formula, case, experiment, theory, lowest optical phonon at the zone centre (negative if imaginary) [cm⁻¹], mean electronic relative permittivity, long-wavelength refractive index (mean over directions)
GaN (gallium nitride), "+1.5% strain along [11-20], no Poisson relaxation", "unstrained GaN (P63mc): refractive index = 2.6 (near the band-gap wavelength); unstrained GaN (wurtzite, P63mc): electronic permittivity = 5.4", DFT (PBEsol), 136.5, 5.984, 2.446